{"formula": "hydrolytic cleavage in water, aided by NH3, of the silicon–fluorine bond of fluorinated SiO2 modeled as a Si(OSiH3)3–F cluster", "case": "3 additional explicit H₂O, etchant at 1 mol L⁻¹, associative reaction path", "xc": "ωB97M-V/C-PCM//B3LYP-D4", "remark": "this method missed its lab check; the change with temperature is unreliable", "log10 of the Eyring rate constant per bond (s⁻¹) at 80 °C and 1 M etchant": 3.4}
{"formula": "aqueous Si-Ge scission with OH⁻ as the etching species (SiH(OH)2-GeH3 cluster for SiGe)", "case": "3 additional explicit H₂O, etchant at 1 mol L⁻¹, associative reaction path", "xc": "LC-ωPBE-D3(BJ)/SMD//B3LYP-D4", "remark": "this method missed its lab check; the change with temperature is unreliable; ωB97M-V's barriers for Ge and SiGe are far above those from measured etch rates", "log10 of the Eyring rate constant per bond (s⁻¹) at 80 °C and 1 M etchant": 4.8}
{"formula": "aqueous-phase hydrolysis of the Ga-As linkage by H3O⁺ in the GaCl2(H2O)-AsH2 cluster representing GaAs", "case": "1 M etchant, +3 explicit H2O, hydrolytic cleavage", "xc": "ωB97M-V/C-PCM//B3LYP-D4", "remark": "this method missed its lab check; the change with temperature is unreliable; the metal has fewer neighbors than in many solids, so may react far more easily than its film; the metal may hold too few waters; ωB97M-V's barriers on metals are below measured ones", "log10 of the Eyring rate constant per bond (s⁻¹) at 80 °C and 1 M etchant": -0.1, "log10 of the Eyring rate constant per bond (s⁻¹) at 160 °C and 1 M etchant": 0.4}
{"formula": "aqueous cleavage of the Sb-O bond of Sb(OH)2-OSb(OH)2 (a cluster model of the native oxide of a III-V compound of Sb) by HF with H3O⁺", "case": "associative route in 1 M pre-associated etchant with 3 extra explicit solvent waters", "xc": "LC-ωPBE-D3(BJ)/SMD//B3LYP-D4", "remark": "this method missed its lab check; the change with temperature is unreliable; rough, as its top isn't a saddle", "common logarithm of the transition-state theory (TST) rate per bond per second with 1 molar pre-associated etchant at 80 °C": 8.4}
{"formula": "H3PO4-mediated Si–N bond hydrolysis in Si(CH2SiH3)(OH)2–NHSiH3 (SiCN cluster model) in water", "case": "3 additional explicit H₂O, etchant at 1 mol L⁻¹, associative reaction path", "xc": "LC-ωPBE-D3(BJ)/SMD//B3LYP-D4", "remark": "this method missed its lab check; the change with temperature is unreliable; ωB97M-V's Si-N barriers are far below those from measured etch rates", "log10 of the Eyring rate constant per bond (s⁻¹) at 80 °C and 1 M etchant": 4.8, "log10 of the Eyring rate constant per bond (s⁻¹) at 160 °C and 1 M etchant": 4.3}
{"formula": "Ge(GeH3)3-GeH3 + F⁻ reaction in water (Ge-Ge cleavage, Ge cluster model)", "case": "direct mechanism with no adduct intermediate, 3 additional explicit waters, etchant concentration 1 mol/L", "xc": "r2SCAN-D4/SMD//B3LYP-D4", "remark": "this method missed its lab check; the change with temperature is unreliable; ωB97M-V's barriers for Ge and SiGe are far above those from measured etch rates", "log10 of the Eyring rate constant per bond (s⁻¹) at 80 °C and 1 M etchant": -12.4}
{"formula": "Si–N bond cleavage in Si(NHSiH3)3-NH2 (a silicon nitride cluster model) by HF2⁻ with NH4⁺ in aqueous solution", "case": "associative route in 1 M pre-associated etchant with 3 extra explicit solvent waters", "xc": "ωB97M-V/C-PCM//B3LYP-D4", "remark": "this method missed its lab check; the change with temperature is unreliable; ωB97M-V's Si-N barriers are far below those from measured etch rates", "common logarithm of the transition-state theory (TST) rate per bond per second with 1 molar pre-associated etchant at 80 °C": 5.4}
{"formula": "aqueous cleavage of the Ge-H bond of GeH(GeH3)2-H (a cluster model of germanium) by acid hydrolysis with H3O⁺", "case": "direct mechanism with no adduct intermediate, 3 additional explicit waters, etchant concentration 1 mol/L", "xc": "PBE0-D3(BJ)/SMD//B3LYP-D4", "remark": "this method missed its lab check; the change with temperature is unreliable; ωB97M-V's barriers for Ge and SiGe are far above those from measured etch rates", "log10 of the Eyring rate constant per bond (s⁻¹) at 80 °C and 1 M etchant": -8.8, "log10 of the Eyring rate constant per bond (s⁻¹) at 160 °C and 1 M etchant": -6.4}
{"formula": "the aqueous cleavage of the Si-O bond of Si(CH3)(OH)2-OSiH3 (a cluster model of a low-k organosilicate) by HF2⁻ with NH4⁺", "case": "3 further explicit waters, etchant at 1 mol/L, its parts already together, associative path", "xc": "ωB97M-V/C-PCM//B3LYP-D4", "remark": "this method missed its lab check; the change with temperature is unreliable", "common logarithm of the transition-state theory (TST) rate per bond per second with 1 molar pre-associated etchant at 80 °C": -0.8}
{"formula": "oxidation of the Si–Si bond in the silicon cluster model Si(SiH3)(OH)2-SiH3 by HO2⁻ in aqueous solution", "case": "3 additional explicit water molecules, 1 M etchant, stepwise oxidation", "xc": "DLPNO-CCSD(T)/CBS//B3LYP-D4 plus ωB97M-V/SMD solvation", "remark": "this method missed its lab check; the change with temperature is unreliable", "log10 of the Eyring rate constant per bond (s⁻¹) at 80 °C and 1 M etchant": 7.9}
{"formula": "aqueous cleavage of the Si-O bond of Si(CH=CH2)(OH)2-OSiH3 (a cluster model of a low-k film or a silane's monolayer) by acid hydrolysis with H3O⁺", "case": "3 additional explicit H₂O, etchant at 1 mol L⁻¹, associative reaction path", "xc": "ωB97M-V/C-PCM//B3LYP-D4", "remark": "this method missed its lab check; the change with temperature is unreliable; a structure keeps a stray imaginary mode; probably too high, as the hydronium must stay beside the bond", "log10 of the Eyring rate constant per bond (s⁻¹) at 80 °C and 1 M etchant": -1.8, "log10 of the Eyring rate constant per bond (s⁻¹) at 160 °C and 1 M etchant": -0.9}
{"formula": "the aqueous cleavage of the Si-N bond of Si(OH)3-NHCH3 (a cluster model of SiCN) by F⁻", "case": "3 further explicit waters, etchant at 1 mol/L, associative path", "xc": "LC-ωPBE-D3(BJ)/SMD//B3LYP-D4", "remark": "this method missed its lab check; the change with temperature is unreliable; ωB97M-V's Si-N barriers are far below those from measured etch rates", "log10 of the Eyring rate constant per bond (s⁻¹) at 80 °C and 1 M etchant": 4.2}